First-principles data

Formula & Space group & Case & Theory & Remark & Result \\
\hline
non-crystalline SiO$_2$ carrying 4.1 Si-CH$_3$ moieties per nm² & - & etch step (*O)2Si(CH3)2 + HF(g) + HF(g) → (*O)2SiF(CH3) + CH4(g) + HF(g) (HF replacing CH3, with a second HF as the proton's relay), fourfold-coordinated Si, initially 1.64/1.65 Å from its O neighbors and 1.84/1.85 Å from its C neighbors, 1.85 Å bond dissociates, 1.45 nm² simulation cell & r2SCAN+rVV10 & may include the release of crowding strain; one patch of a glass that a learned potential made; one site of one small amorphous model & vacuum-referenced energy of the slab's highest occupied state after reaction and desorption of any volatile product -7.75 eV; vacuum-referenced energy of the slab's lowest unoccupied state after reaction and desorption of any volatile product -1.28 eV; change in outward dipole moment per cell after the reaction step and removal of any gaseous product, relative to the surface before the step -0.15 e Å \\
low-density amorphous InGaZnO$_4$ (5.53 g/cm³) & - & Zn atom (bonded to 4 O; 3.59 Å from the defect) at an O vacancy (charge 0; the missing O was bonded to 3 In and 1 Zn; nearest metals In at 1.7 Å, Zn at 2.0 Å, In at 2.5 Å, In at 2.9 Å and In at 2.9 Å) & HSE06 on r2SCAN geometries & such values missed their lab check; a learned potential made the glass; the sign means little, as η is near 1 & ⁶⁷Zn NMR quadrupolar coupling parameter C_Q -21.3 MHz \\
trimethyl(pyrrolidino)silane adsorbed on bare Ru(0001) & - & coverage 0.99 per nm², intact & rev-vdW-DF2 & - & shortest bond length between an N atom of the adsorbate and an Ru atom of the surface 2.46 angstrom \\
monoclinic HfO2 & P21/c & Br on O's site, on the O site with 3 Hf neighbours at a mean 2.08 Å, net spin 0 μB at charge +1 and 1 μB at charge 0 & HSE06 + one-dimensional multiphonon theory & from an extrapolated curve; near or past the s-wave limit, so it only shows fast capture; such values missed their lab check badly, and real capture can be far faster & σ$_n$ (direct multiphonon, 300 K, q = +1) 7.7e-13 cm²; σ$_n$ (direct multiphonon, 150 K, q = +1) 1.6e-12 cm²; σ$_n$ (direct multiphonon, 450 K, q = +1) 4.9e-13 cm²; electron capture coefficient C$_n$ at 300 K by direct multiphonon capture, initial charge state +1 7.3e-06 cm³/s; activation energy of the electron capture cross-section near 300 K, charge state +1 -0.03 eV \\
2×1-reconstructed Si(001) with unrebonded SB steps, otherwise H-terminated & - & reaction SiH2Cl* + H* → SiH2* + HCl(g) (elimination from an adsorbed fragment; the group's Cl leaves with the other site's H) at two neighbouring atoms of a step's edge (Si-SiH2Cl and Si-H), 4.73 nm² supercell & HSE06-D3(BJ)//r2SCAN+rVV10 & not checked against measurements; a lower path may exist; the path's product lies well above the lowest & reverse activation energy from the adsorbed products 0.04 eV; ΔE‡_overall, largest rise from any state to a subsequent one, desorption step included 3.33 eV \\